Simulation summary

monoclinic In₂CrF₆ in C2/m, #12 was studied in r2SCAN+U+rVV10, where its occupation n_2p per F atom equals 5.6 and its fluorine 2p band centre (filled states only, Fermi level at zero) equals -5.41 eV.
Within r²SCAN, orthorhombic HfFeSn in Cmcm, #63 is found to have an occupation n_5d per Hf atom of 3.3, a hafnium 5d band centre (filled states only, Fermi level at zero) of -2.39 eV, an occupation n_3d per Fe atom of 6.9, an iron 3d band centre (filled states only, Fermi level at zero) of -2.30 eV, an occupation n_5s per Sn atom of 1.3 and a tin 5s band centre (filled states only, Fermi level at zero) of -8.54 eV.
orthorhombic La₃SnO in Imm2, #44 was studied in r2SCAN+rVV10, where its occupation n_5p per Sn atom equals 2.9, its tin 5p band centre (filled states only, Fermi level at zero) equals -1.75 eV, its occupation n_2p per O atom equals 4.7 and its oxygen 2p band centre (filled states only, Fermi level at zero) equals -5.17 eV.
orthorhombic BaEr₂S₄ in Pnma, #62 was studied in r²SCAN, where its occupation n_5p per Ba atom equals 6.0, its barium 5p band centre (filled states only, valence band top at zero) equals -12.00 eV, its occupation n_5d per Er atom equals 1.8, its occupation n_3p per S atom equals 4.9 and its sulfur 3p band centre (filled states only, valence band top at zero) equals -1.72 eV.
Ca2Pt6As in C2/m was studied in r²SCAN, where its occupation n_5d per Pt atom equals 9.1, its platinum 5d band centre (filled states only, Fermi level at zero) equals -3.23 eV, its occupation n_4s per As atom equals 1.6, its arsenic 4s band centre (filled states only, Fermi level at zero) equals -12.58 eV, its occupation n_4p per As atom equals 3.5 and its arsenic 4p band centre (filled states only, Fermi level at zero) equals -5.42 eV.
KBaUCl6 in P-31c was studied in r2SCAN+U, where its occupation n_3p per K atom equals 6.0, its potassium 3p band centre (filled states only, valence band top at zero) equals -14.24 eV, its occupation n_5p per Ba atom equals 6.0, its barium 5p band centre (filled states only, valence band top at zero) equals -13.52 eV, its occupation n_6d per U atom equals 1.6 and its occupation n_5f per U atom equals 3.2.
tetragonal Ru₂NiSi in P4/mmm, #123 was studied in r²SCAN, where its occupation n_4d per Ru atom equals 7.5, its ruthenium 4d band centre (filled states only, Fermi level at zero) equals -3.10 eV, its occupation n_3d per Ni atom equals 8.7, its nickel 3d band centre (filled states only, Fermi level at zero) equals -2.16 eV, its occupation n_3p per Si atom equals 2.7 and its silicon 3p band centre (filled states only, Fermi level at zero) equals -4.96 eV.
monoclinic Ba₃Ce₂ThBi₆ in C2/m, #12 was studied in r2SCAN+rVV10, where its occupation n_5f per Th atom equals 0.5, its thorium 5f band centre (filled states only, Fermi level at zero) equals -0.70 eV, its occupation n_6s per Bi atom equals 1.7, its bismuth 6s band centre (filled states only, Fermi level at zero) equals -9.83 eV, its occupation n_6p per Bi atom equals 4.1 and its bismuth 6p band centre (filled states only, Fermi level at zero) equals -1.28 eV.